Within HSE06 hybrid DFT, MgHg₂Cd₂S₅ in Imm2 is found to have a minimum optical phonon frequency ω_min at the Γ point (imaginary modes negative) of 27.43 cm⁻¹.
Li₃TaS₃Te in R3m was studied in r2SCAN meta-GGA, where its minimum optical phonon frequency ω_min at the Γ point (imaginary modes negative) equals 59.42 cm⁻¹, its mean clamped-ion dielectric constant equals 3.250, its directionally averaged long-wavelength refractive index equals 1.803 and its Δn (ne − no) equals 0.085.
Within DFT-LDA, Co2WAl in P4/mmm is found to have a minimum optical phonon frequency ω_min at the Γ point (imaginary modes negative) of 158.7 cm⁻¹.
AlBN2 in R3m (at 4.5 GPa) was studied in r2SCAN meta-GGA, where its minimum optical phonon frequency ω_min at the Γ point (imaginary modes negative) equals 317.2 cm⁻¹, its lattice thermal conductivity at 300 K, averaged over x, y and z equals 32.62 W/(m K), its κph(300 K) perpendicular to the c axis equals 27.09 W/(m K) and its average lattice thermal conductivity of the isotopically pure crystal at 300 K equals 33.04 W/(m K).